Simulation summary

With r2SCAN meta-GGA, we obtain for Ag$_{2}$NiTi$_{2}$S$_{6}$ in P$\bar{3}$1m a calculated smallest direct gap of 0.76 eV.

With r2SCAN + SOC, we obtain for Ta$_{3}$I$_{7}$ in Cmce an energy separation of the spin-split valence bands of 0.00 meV, a spin-splitting coefficient α$_{VB}$ of 0.00 eV Å, a conduction-band spin splitting of 0.00 meV and a coefficient α of the linear-in-k spin splitting in the conduction band of 0.00 eV Å.

Calculations on YNi$_{4}$B in P6/mmm with r2SCAN meta-GGA yield an Im ε$_{inter}$ at ħω = 3 eV of 11 and an Im ε$_{inter}$ at ħω = 5 eV of 6.5.

Calculations on Ca$_{2}$Ag$_{5}$Zn$_{5}$ in Pmmm with r2SCAN meta-GGA yield a formation energy per atom of -0.23 eV atom⁻¹.

With r2SCAN meta-GGA, we obtain for ScCoB$_{4}$ in Pbam a shear modulus of 185 GPa, a Young's modulus E of 441 GPa, a Poisson's ratio (μ) of 0.19, a density of 4.76 g cm⁻³, a bulk modulus B of 233 GPa and a universal anisotropy index A^U of 0.20.

With r2SCAN+rVV10, we obtain for Ra$_{2}$H$_{2}$S in P$\bar{3}$m1 an atomic volume of 28.1 Å^3/atom.

Calculations on Li$_{5}$Ni$_{3}$Ti$_{2}$O$_{10}$ in P$\bar{1}$ with r2SCAN+U shifted to the HSE06 gap yield a calculated absorption edge offset above E$_{g}$ of 0.12 eV, a threshold energy for direct absorption of 10 per micrometer of 2.24 eV and a theoretical maximum power conversion efficiency of a 0.5 μm thick solar cell from direct absorption of 20.6 %.

With r2SCAN+U+rVV10, we obtain for Tl2PbVCl6 in P-1 a VB1–VB2 splitting in the spin channel of the VBM of 0.00 eV.